First-principles data

[r2SCAN meta-GGA] Hf3Ni4Ge4 (hafnium nickel germanide) (Immm): E_f = -0.69 eV atom⁻¹
[r2SCAN+rVV10] intermetallic Mg7Au2In (I4/mmm): E_f = -0.32 eV atom⁻¹
[r2SCAN meta-GGA] intermetallic Ag2CdIn (Pmm2): E_f = -0.05 eV atom⁻¹
[r2SCAN meta-GGA] SrV4S8 (strontium vanadium sulfide) (R3m): E_f = -1.19 eV atom⁻¹